Simulation summary

OFR2 predicts that the tantalum niobium platinum silicide TaNbPt2Si2 (Pmn2_1, no. 31) (remark: doubtful: it includes the strain energy of another functional's geometry) has an energy relative to the composition-weighted average of NbPtSi and TaPtSi in their Pnma forms of -1.886 meV atom⁻¹.